First-principles data

DFT-HSE06 gives As incorporated on the Si sublattice in GeSi3 (space group P-4m2) (ordered alloy, Wyckoff 2g, site coordination 2 Si + 2 Ge, d_avg = 2.38 Å) (remark: a further charge may be stable; this method missed its lab check) a highest stable charge of 1 e and a lowest stable charge of 0.00 e.

DFT-HSE06 predicts that Si incorporated on the In sublattice in zincblende indium phosphide (remark: this method missed its lab check) has a highest stable charge of 1 e and a lowest stable charge of 0.00 e.

r2SCAN+rVV10 with HSE06 band edges predicts that interstitial Si in 2H-MoTe2 (space group P63/mmc) (remark: a lower state may be missing; a charge may not be stable) has a highest stable charge of 1 e and a lowest stable charge of 0.00 e.

DD-RSH-CAM predicts that Ni incorporated on the Sr sublattice in cubic STO (space group Pm-3m) (remark: this method missed its lab check) has a highest stable charge of 2 e.

DFT-HSE06 gives Pt incorporated on the Ga sublattice in ZnInGaO4 (indium gallium zinc oxide) (space group R3m) (remark: a charge may not be stable) a highest stable charge of 2 e.

r2SCAN with HSE06 band edges gives the Zn interstitial in GaAl7N8 (space group Cm) (alloy with an ordered atomic arrangement) (remark: a lower state may be missing) a highest stable charge of 2 e.

DD-RSH-CAM predicts that Mn on Zr's site in ZrO2 (space group P42/nmc) (remark: this method missed its lab check) has a highest stable charge of 2 e and a lowest stable charge of -3 e.

DD-RSH-CAM gives Te incorporated on the Sb sublattice in zincblende indium antimonide (remark: this method missed its lab check) a highest stable charge of 1 e and a lowest stable charge of 0.00 e.

DFT-HSE06 gives interstitial Zn in BN (space group F-43m) (remark: a lower state may be missing; a further charge may be stable; this method missed its lab check) a highest stable charge of 2 e.

r2SCAN with HSE06 band edges gives the Si interstitial in B4 zinc oxide (remark: a lower state may be missing; a further charge may be stable) a highest stable charge of 4 e and a lowest stable charge of 3 e.

r2SCAN with HSE06 band edges predicts that Cr on Ga's site in alpha-Ga2O3 (space group R-3c) (remark: a further charge may be stable; this method missed its lab check) has a highest stable charge of 3 e and a lowest stable charge of 0.00 e.

DFT-HSE06 gives the Cr interstitial in CuAu-ordered GaAlAs2 (space group P-4m2) (alloy with an ordered atomic arrangement) (remark: a lower state may be missing; a further charge may be stable; this method missed its lab check) a highest stable charge of 1 e and a lowest stable charge of 0.00 e.

DFT-HSE06 predicts that the Fe interstitial in cubic diamond (carbon) (remark: a lower state may be missing; a charge may not be stable; this method missed its lab check) has a highest stable charge of 2 e.

r2SCAN with HSE06 band edges gives In incorporated on the Ba sublattice in tetragonal perovskite BTO (remark: the perfect host is probably unstable at 0 K; this method missed its lab check) a highest stable charge of 1 e and a lowest stable charge of -1 e.

r2SCAN with HSE06 band edges predicts that Ru on Nb's site in B-Nb2O5 (space group C2/c) (remark: a further charge may be stable) has a highest stable charge of 3 e and a lowest stable charge of -3 e.

DFT-HSE06 predicts that the W interstitial in A-lanthana (remark: a lower state may be missing; a further charge may be stable; this method missed its lab check) has a highest stable charge of 6 e and a lowest stable charge of 0.00 e.

DD-RSH-CAM gives the H interstitial in α-bismuth telluride (remark: a lower state may be missing; this method missed its lab check) a highest stable charge of 1 e and a lowest stable charge of -1 e.

dielectric-dependent range-separated hybrid r2SCAN gives the Nb_Mo defect in freestanding single-layer 2H-MoS2 at +4% biaxial strain (remark: a charge is only barely stable) a highest stable charge of 1 e and a lowest stable charge of -1 e.

DD-RSH-CAM gives Te incorporated on the As sublattice in zincblende aluminum arsenide (space group F-43m) (remark: this method missed its lab check) a highest stable charge of 1 e and a lowest stable charge of 0.00 e.

r2SCAN+rVV10 with HSE06 band edges gives Sr on W's site in 2H-WS2 (space group P63/mmc) (remark: a further charge may be stable) a highest stable charge of 0.00 e.

r2SCAN with HSE06 band edges predicts that Ru on Y's site in YAl3N4 (space group Cm) (an ordered alloy) (remark: a charge may not be stable; the carriers may be the host's own) has a highest stable charge of 3 e.

DFT-HSE06 gives In incorporated on the Al sublattice in Al7BN8 (space group Cm) (alloy with ordered site occupancy, 4b crystallographic site with 4 adjacent nitrogen atoms, 1.90 Å away on average) (remark: a charge may not be stable) a highest stable charge of 3 e.

DD-RSH-CAM predicts that the F interstitial in low quartz (silica) (remark: a lower state may be missing; the guest may have taken a host atom's site; this method missed its lab check) has a highest stable charge of 1 e.

DFT-HSE06 gives P incorporated on the In sublattice in bixbyite indium(III) oxide (space group Ia-3) (Wyckoff position 24d, coordinated by 6 O at an average distance of 2.19 Å) (remark: a further charge may be stable) a highest stable charge of 2 e and a lowest stable charge of 0.00 e.

DFT-HSE06 predicts that Sn on Hf's site in 1T-HfS2 (space group P-3m1) has a highest stable charge of 0.00 e and a lowest stable charge of -1 e.

DD-RSH-CAM predicts that Sn incorporated on the As sublattice in zincblende indium arsenide (space group F-43m) (remark: this method missed its lab check) has a highest stable charge of 1 e.

r2SCAN with HSE06 band edges gives Si incorporated on the O sublattice in rutile titanium dioxide (remark: a charge may not be stable; a further charge may be stable) a highest stable charge of 6 e.

DFT-HSE06 predicts that the Mg interstitial in 3C-silicon carbide (remark: a further charge may be stable; a lower state may be missing; this method missed its lab check) has a highest stable charge of 2 e and a lowest stable charge of 0.00 e.

DD-RSH-CAM predicts that the Ni interstitial in cubic boron arsenide (remark: a lower state may be missing; a further charge may be stable; this method missed its lab check) has a highest stable charge of 1 e and a lowest stable charge of 0.00 e.

DFT-HSE06 predicts that Fe incorporated on the Mg sublattice in rutile magnesium fluoride (space group P42/mnm) (remark: this method missed its lab check) has a highest stable charge of 1 e and a lowest stable charge of -1 e.

DD-RSH-CAM gives Pb on Y's site in cubic Y2O3 (space group Ia-3) (on the 8a site with 6 O neighbours at a mean 2.28 Å) (remark: this method missed its lab check) a highest stable charge of 1 e.

DFT-HSE06 predicts that O_Sn defect in a free-standing SnO monolayer has a highest stable charge of 1 e and a lowest stable charge of -2 e.